Simulation summary

crystal  space group  theory  result
Y$_3$CoGa$_3$  C2/m  r2SCAN  states at the Fermi level per eV per atom of its element (Y 4d) 0.73; states at the Fermi level per eV per atom of its element (Co 3d) 0.82; states at the Fermi level per eV per atom of its element (Ga 4s) 0.016; states at the Fermi level per eV per atom of its element (Ga 4p) 0.27
C$_{13}$H$_{14}$Br$_2$Ti  C2/c  r2SCAN+rVV10  mean electron mass 10.00 m_e
BaSi  Cmcm  r2SCAN  states at the Fermi level per eV per atom of its element (Ba 5d) 0.51; states at the Fermi level per eV per atom of its element (Si 3p) 0.16
Y$_2$TiPt$_4$Ge$_3$  P$\bar{4}$m2  r2SCAN  plasma frequency 2.38 eV; rms Fermi velocity 2.28 ×10⁵ m/s; resistivity times mean free path 23.0 ×10⁻¹⁶ Ω m²; lowest plasma frequency 2.23 eV; highest plasma frequency 2.45 eV; resistivity times mean free path along best axis 21.5 ×10⁻¹⁶ Ω m²
TaNb$_6$Sn  Pm$\bar{3}$  r2SCAN  permittivity at 633 nm (ε1) -3.9; permittivity at 633 nm (ε2) 27
Zr$_2$Mn$_2$Si$_2$C  C2/m  r2SCAN  mean Bader charge (Zr) 1.68 e; mean Bader charge (Mn) 0.20 e; mean Bader charge (Si) -1.02 e; mean Bader charge (C) -1.70 e
C$_{10}$H$_{10}$Cl$_6$CoN$_2$  P$\bar{1}$  r2SCAN+rVV10  mean Bader charge (N) -1.35 e; mean Bader charge (H) 0.23 e; mean Bader charge (Co) 1.15 e; mean Bader charge (C) 0.24 e; mean Bader charge (Cl) -0.53 e
ScVPt$_6$  P4/mmm  r2SCAN  states at the Fermi level per eV per atom of its element (Sc 3d) 0.090; states at the Fermi level per eV per atom of its element (V 3d) 0.76; states at the Fermi level per eV per atom of its element (Pt 5d) 0.59
ZrFe$_4$Ge$_2$  Pnnm  r2SCAN  mean Bader basin volume (Zr) 14.7 Å³; mean Bader basin volume (Fe) 12.4 Å³; mean Bader basin volume (Ge) 17.8 Å³
ErV$_6$Sn$_6$  P6/mmm  r2SCAN  states at the Fermi level 0.30 per eV per atom
Mg$_2$ZrNb$_3$N$_6$  C2/m  r2SCAN  electrons per atom (filled shells, Zr 4d) 2.4; band centre from the Fermi level (filled shells, Zr 4d) -4.47 eV; electrons per atom (filled shells, Nb 4d) 3.4; band centre from the Fermi level (filled shells, Nb 4d) -4.00 eV; electrons per atom (filled shells, N 2p) 4.3; band centre from the Fermi level (filled shells, N 2p) -4.76 eV
C$_{16}$H$_{22}$CdN$_4$O$_8$  P$\bar{1}$  r2SCAN+rVV10 shifted to the HSE06 gap  refractive index at 589 nm (at 9° from a) 1.60; refractive index at 589 nm (nearly perpendicular to the ab plane) 1.73; refractive index at 589 nm (at 23° from b) 2.15